First-principles data

[PBE] Al₄C₂Si [R3m]: lattice parameter along the a axis = 3.228 Å, c = 32.80 Å, mass density = 2.693 g/cm³, mean nearest-neighbour distance = 2.138 Å
[PBEsol] Zn₃Bi₂ [Pn3̄m]: mass density = 7.577 g/cm³, mean nearest-neighbour distance = 2.796 Å, lattice parameter along the a axis = 6.456 Å, mean bond length between the Zn site and its 4 nearest neighbours = 2.796 Å
[r2SCAN] Mn3GeC [Pm-3m]: theoretical E_gap = 0.0 eV
[MACE-MPA-0+D3(BJ) (machine-learned potential)] Ga₆AsN₅ [P31m], +1.2% equibiaxial strain in (0001): strain energy Es = 2.817 meV atom⁻¹, average in-plane normal stress (+ tensile, − compressive) = 2.827 GPa
[PET-OMat-S (machine-learned potential)] ilmenite CdSnO3 [R-3], +1.5% uniaxial strain along [0001]: atomic volume = 14 Å³ per atom
[LDA] PtFe [Pm3̄m] (remark: not the ground state): D(E) averaged from about 0.2 eV below to about 0.2 eV above EF = 1.472 states/eV per atom, average vF = 2.999 10⁵ m/s, spin polarisation near the Fermi level = -82.27 %, largest atomic spin magnetic moment = 2.891 μ_B; vs experiment: PtFe (CuAuI type, P4/mmm): ordered moment 2.8 μB (for Fe, 300 K, atomically ordered)
[SevenNet-0 (machine-learned potential)] MgHf₂O₅ [Cmcm], -1.6% [010] uniaxial strain: strain energy Es = 2.016 meV atom⁻¹, uniaxial stress (tension positive) = -2.950 GPa
[PBEsol] CdSnO₂ [P4/nmm], with the lattice vectors of ZnSnO₂: mean nearest-neighbour distance = 2.150 Å, mean bond length between the Cd site and its 4 nearest neighbours = 2.108 Å
[PBEsol] BaSrScTaO₆ [P4₂/mmc]: mass density = 6.785 g/cm³, mean nearest-neighbour distance = 2.166 Å, lattice parameter along the a axis = 5.743 Å, c = 8.116 Å
[HSE06@PBE] Li₂TaNbO₆ [C2]: theoretical E_gap = 5.7 eV
[LDA] ZrTiO4 [Cmmm], +1.6% biaxial strain in the (100) plane: atomic volume = 12 Å³ per atom
[PET-MAD-S 1.6 (machine-learned potential)] InScN₂ [P3m1]: atomic volume = 15 Å³ per atom